We ran r²SCAN+rVV10 on Sr<sub>2</sub>Au<sub>2</sub>BiP (No. 187) and found that its CIE 1976 lightness is 75, its a* is -4, its b* is 2 and its CIELAB chroma C* is 4. When LiSr<sub>4</sub>B<sub>3</sub>N<sub>6</sub> (No. 229) is calculated with DFT-r2SCAN, the shear modulus is 42.8 GPa, the modulus of elasticity in tension is 109 GPa, the Poisson's ratio σ is 0.27, the volumetric mass density is 3.81 g/cm^3, the B is 79.4 GPa and the A<sub>U</sub> is 0.00. In the lab, it shows a density of 3.797 g/cm³ (cubic, X-ray density). When PbCu<sub>2</sub>O<sub>2</sub> (No. 15) is calculated with DFT-r2SCAN, the electron density-of-states effective mass is 0.44 m_0, the effective density of states in the conduction band at room temperature is 7.2e+18 cm^-3, the energy separation between the two lowest conduction bands is 0.89 eV, the effective mass of holes is 2.3 m_0, the density-of-states mass m<sub>d</sub>* for holes is 8.0 m_0 and the VB effective density of states at room temperature is 5.6e+20 cm^-3. When Ta<sub>4</sub>AlC<sub>2</sub>As (No. 187) is calculated with DFT-r2SCAN, the interband ε<sub>2</sub> at 3 eV is 18 and the interband ε<sub>2</sub> at 5 eV is 10. We ran r²SCAN shifted to the HSE06 gap on Cs<sub>2</sub>RbPu<sub>3</sub>F<sub>12</sub> (No. 166) and found that its refractive index n (λ → ∞) is 1.46, its ε<sub>∞</sub> is 2.14, its n at 589 nm is 1.48, its double refraction at long wavelengths is 0.013, its birefringence value (Δn) at λ = 589 nm is 0.005 and its Abbe number V<sub>d</sub> is 30. When Pb<sub>2</sub>ZrTiO<sub>6</sub> (No. 8) is calculated with DFT-r2SCAN, the nearest-neighbour bond length d(Ti–O) is 1.83 Å, the nearest-neighbour bond length d(Zr–O) is 2.01 Å and the nearest-neighbour bond length d(Pb–O) is 2.38 Å. We ran DFT-r2SCAN on Sc<sub>3</sub>Zn<sub>2</sub>Ga<sub>4</sub> (No. 12) and found that its bulk resistivity times mean free path along the axis where the product is largest is 16.4 ×10⁻¹⁶ Ω m². We ran DFT-r2SCAN on RbPdNp<sub>2</sub>S<sub>4</sub> (No. 63) and found that its nearest-neighbour bond length d(Pd–S) is 2.42 Å, its nearest-neighbour bond length d(Np–S) is 2.71 Å and its nearest-neighbour bond length d(Rb–S) is 3.22 Å. We ran DFT-r2SCAN on RbVO2(SeO4)·3H2O (P21) and found that its calculated band gap is 3.25 eV. We ran r²SCAN+U on Ba<sub>3</sub>Ti<sub>4</sub>O<sub>9</sub> (No. 5) and found that its shear modulus is 60.8 GPa, its modulus of elasticity in tension is 158 GPa, its Poisson's ratio σ is 0.30, its volumetric mass density is 5.73 g/cm^3, its B is 132 GPa and its A<sub>U</sub> is 0.88. When Hf<sub>3</sub>Pd<sub>2</sub>Al<sub>4</sub> (No. 12) is calculated with DFT-r2SCAN (remark: metallic, and in good metals electrons carry most of the heat), the B/G is 1.94, the P-wave velocity V<sub>P</sub> is 5.07 km s⁻¹, the transverse acoustic velocity is 2.80 km s⁻¹, the mean acoustic wave velocity is 3.12 km s⁻¹, the θ<sub>D</sub> is 359 K and the minimum lattice thermal conductivity is 0.89 W/mK. When Sc<sub>5</sub>Tc<sub>2</sub>O<sub>12</sub> (No. 12) is calculated with DFT-r2SCAN, the electron effective mass along a is 1.2 m_0, the electron effective mass along b is 4.9 m_0 and the conduction-band effective mass normal to the (001) plane is 14 m_0. We ran DFT-r2SCAN on FePt<sub>2</sub>Sn<sub>4</sub> (No. 166) and found that its ω<sub>p</sub> is 4.01 eV, its root-mean-square Fermi velocity is 5.61 ×10⁵ m/s, its ρ·λ is 20.2 ×10⁻¹⁶ Ω m², its smallest principal plasma frequency is 2.48 eV, its maximum plasma frequency is 4.58 eV and its ρλ along the most favorable axis is 15.8 ×10⁻¹⁶ Ω m². When NbI<sub>5</sub> (No. 14) is calculated with r²SCAN+rVV10, the formation energy is -0.51 eV per atom. As measured, NbI5 (phase not stated) has a formation enthalpy of -64.6 kcal/mol (298 K). When TaRhPt4 (C2/m) is calculated with DFT-r2SCAN, the interband ε<sub>2</sub> at 0.5 eV is 124, the interband ε<sub>2</sub> at 0.75 eV is 86, the interband ε<sub>2</sub> at 1 eV is 54, the interband ε<sub>2</sub> at 1.25 eV is 39, the interband ε<sub>2</sub> at 1.5 eV is 33 and the interband ε<sub>2</sub> at 2 eV is 27. When C<sub>9</sub>H<sub>14</sub>O<sub>3</sub> (No. 2) is calculated with r²SCAN + SOC, the valence-band spin-splitting energy is 0.00 meV, the valence-band spin-splitting constant is 0.00 eV Å, the spin splitting of the conduction band is 0.00 meV and the CB spin-splitting coefficient α is 0.00 eV Å.